First-principles data

* Si(110) with a monolayer of H (one on each outermost Si atom), etch step (*Si)(*SiH)2SiF + HF(g) + H2O(g) → (*Si)(*SiH)SiF2 + *SiH2 + H2O(g) (HF breaking the Si-Si chain bond, with H2O as the proton's relay), 1.25 nm² cell: rev-vdW-DF2//r2SCAN+rVV10 (remark: not checked against measurements) co-adsorption energy of the two reactant molecules (negative if bound) -0.79 eV, energy of reaction for infinitely separated reactants and products -0.27 eV, energy of the adsorbed products relative to the separated reactants -0.46 eV, desorption energy of the gas-phase product 0.19 eV
* amorphous SiO2 with 4.1 OH per nm², etch step (*O)3Si(OH) + HF(g) + HF(g) → (*O)2SiF(OH) + *OH + HF(g) (HF breaking the Si-O back bond, with a second HF as the proton's relay), at a site where one Si atom starts bonded to O at 1.60, O at 1.63, O at 1.64, O at 1.64 Å, 1.45 nm² cell: RPBE//r2SCAN+rVV10 (remark: not checked against measurements; one patch of a glass that a learned potential made; one site of one small amorphous model; the surface is metastable, as it has a lower form) co-adsorption energy of both molecules before reaction (negative if bound) -0.70 eV
* (0001) face of β-Si3N4 carrying 6.0 Si–H and 6.0 NH per nm², etch step (*N)2(*NH)SiH + HF(g) + NH3(g) → (*N)(*NH)SiHF + *NH + NH3(g) (HF breaking the Si-N back bond (to *N), with NH3 as the proton's relay), 1.50 nm² cell: HSE06-D3(BJ)//r2SCAN+rVV10 with a ωB97M-V cluster correction (remark: not checked against measurements) co-adsorption energy of the two reactant molecules (negative if bound) -1.02 eV, energy of reaction for infinitely separated reactants and products 0.01 eV, energy of the adsorbed products relative to the separated reactants -0.31 eV
* Ge(100)-(2×1):H,SH in which every dimer carries one SH and one H and every SH sits on the same side of the row, etch step (*Ge)2(*GeH)Ge(SH) + H2O(g) + H2O(g) → (*Ge)2(*GeH)Ge(OH) + H2O(g) + H2S(g) (H2O replacing SH, with a second H2O as the proton's relay), at a site where one Ge atom starts bonded to S at 2.26, Ge at 2.45, Ge at 2.46, Ge at 2.50 Å, 1.28 nm² cell: rev-vdW-DF2//r2SCAN+rVV10 (remark: not checked against measurements) co-adsorption energy of both molecules before reaction (negative if bound) -0.93 eV, reaction energy at infinite separation of both reactants and products 0.48 eV, reaction energy from the separated reactants to the separated products, at the best site found 0.42 eV, reaction energy before product desorption, relative to the separated reactants 0.24 eV, energy required to desorb both product molecules into the gas phase 0.24 eV